{"formula": "tetragonal Ni3CuBa2P8", "sg": "P-4m2, #115", "case": "uniaxially strained by -2.4% along [110]", "xc": "GAM", "density of states within about 0.4 eV of the Fermi level [states/eV per atom]": 0.324, "energy relative to the unstrained cell [meV/atom]": 3.721, "uniaxial stress, positive in tension [GPa]": -2.674}